Experiment gives Ga0.5In0.5As (alloy, F-43m) a band gap of 0.72 eV (polycrystal, 300 K, direct, n = 5e16 to 2.5e18 cm-3, photoconductivity). According to HSEsol, orthorhombic InGaAs2 (Pmc21) has a calculated band gap of 0.6 eV.